| Formula | System | Theory | Remark | Result |
|---|---|---|---|---|
| wurtzite-phase Al₀.₆₇Sc₀.₃₃N(0001) layer between two molybdenum (110) contacts held at the same potential | 8 cation planes thick, ordered alloy with zigzag chains of the rarer cation, bcc Mo strained to fit the film, single domain, with Ga in place of all the outermost cations at its top interface, polarized away from the top interface | r²SCAN+rVV10 | not checked against measurements; an interface reacted | out-of-plane zero-field polarization of the structure in the film's middle (counted from the layered hexagonal structure) 112.1 μC/cm²; electric displacement field in the film's middle 114.6 μC/cm²; out-of-plane strain in the film's middle (relative to the bulk at the same in-plane lattice) 0.6 % |
| Pca2_1 Hf₀.₅Zr₀.₅O₂(001) ferroelectric capacitor with HfN(110) top and bottom electrodes in short circuit | abrupt monodomain MFM stack, ordered alloy of 8 cation layers, rs-HfN strained to the ferroelectric's lattice, P with respect to cubic fluorite | r²SCAN+rVV10 | not checked against measurements; the electrode is strained by up to 5.1% | out-of-plane zero-field polarization of the structure in the film's middle (counted from cubic fluorite) 50.5 μC/cm²; electric displacement field in the film's middle 49.0 μC/cm²; out-of-plane strain in the film's middle (relative to the bulk at the same in-plane lattice) 0.2 % |